DFT results

r2SCAN+rVV10 gives cubic Rb2TeI6 (remark: has imaginary modes) a most imaginary phonon frequency of -23 cm-1, a highest phonon frequency of 185 cm-1 and a highest longitudinal phonon frequency at gamma of 183 cm-1.

r2SCAN+rVV10 gives Ho(C2O4)F·4H2O [C2/c] (remark: has imaginary modes) a most imaginary phonon frequency of -79 cm-1, a highest phonon frequency of 3679 cm-1 and a highest longitudinal phonon frequency at gamma of 3679 cm-1.

r2SCAN predicts that Sr2Sb2O2S3 [C2/m, monoclinic] (remark: has imaginary modes) has a most imaginary phonon frequency of -99 cm-1, a highest phonon frequency of 660 cm-1 and a highest longitudinal phonon frequency at gamma of 660 cm-1.

r2SCAN gives SrRuO3 [P63mc, hexagonal] (remark: has imaginary modes) a most imaginary phonon frequency of -157 cm-1.

r2SCAN gives monoclinic InVO4 [C2/m, monoclinic] (remark: has imaginary modes) a most imaginary phonon frequency of -49 cm-1, a highest phonon frequency of 1054 cm-1 and a highest longitudinal phonon frequency at gamma of 1054 cm-1.

r2SCAN gives V2WO8 [Cm, monoclinic] (remark: has imaginary modes) a most imaginary phonon frequency of -64 cm-1, a highest phonon frequency of 1094 cm-1 and a highest longitudinal phonon frequency at gamma of 1081 cm-1.

r2SCAN+U gives SrYCoO4 [I4mm, tetragonal] (remark: has imaginary modes) a most imaginary phonon frequency of -83 cm-1, a highest phonon frequency of 808 cm-1 and a highest longitudinal phonon frequency at gamma of 762 cm-1.

r2SCAN+U predicts that Sr2BiCoO6 [I4/m, tetragonal] (remark: has imaginary modes) has a most imaginary phonon frequency of -66 cm-1 and a highest phonon frequency of 673 cm-1.

r2SCAN predicts that Ba2ScNbS6 [R-3m, rhombohedral] (remark: has imaginary modes) has a most imaginary phonon frequency of -81 cm-1.

r2SCAN gives SrCu2F8 [I422, tetragonal] (remark: has imaginary modes) a most imaginary phonon frequency of -46 cm-1, a highest phonon frequency of 714 cm-1 and a highest longitudinal phonon frequency at gamma of 714 cm-1.

r2SCAN predicts that DyCo6Ge6 [P6/mmm] (remark: has imaginary modes) has a most imaginary phonon frequency of -90 cm-1 and a highest phonon frequency of 347 cm-1.

r2SCAN+U predicts that Ca2CrWO6 [P-1, triclinic] (remark: has imaginary modes) has a most imaginary phonon frequency of -120 cm-1 and a highest phonon frequency of 845 cm-1.

r2SCAN predicts that PbLuCuSe3 [Cmcm, orthorhombic] (remark: has imaginary modes) has a most imaginary phonon frequency of -15 cm-1, a highest phonon frequency of 200 cm-1 and a highest longitudinal phonon frequency at gamma of 197 cm-1.

r2SCAN gives Ba2NdNbO6 [Fm-3m, cubic] (remark: has imaginary modes) a most imaginary phonon frequency of -131 cm-1 and a highest phonon frequency of 814 cm-1.

r2SCAN+U predicts that Sr4MnTaO8 [Cmmm, orthorhombic] (remark: has imaginary modes) has a most imaginary phonon frequency of -94 cm-1 and a highest phonon frequency of 841 cm-1.

r2SCAN gives Lu2Ge2O7 [C2/m, monoclinic] (remark: has imaginary modes) a most imaginary phonon frequency of -44 cm-1, a highest phonon frequency of 1029 cm-1 and a highest longitudinal phonon frequency at gamma of 1028 cm-1.